Calculated properties

the Mo monomer on a monolayer of Ag strained pseudomorphically to W(110) was studied in transition-state theory on RPBE with r2SCAN+rVV10's prefactor (remark: not checked against measurements; the clean slab's structure differs between functionals; the added element's arrangement is assumed), where its rate per path of hopping in the easiest direction (25 °C) equals 2.2e+09 s⁻¹, its rate per path of hopping in the easiest direction (100 °C) equals 8.4e+09 s⁻¹ and its rate per path of hopping in the easiest direction (250 °C) equals 3.8e+10 s⁻¹.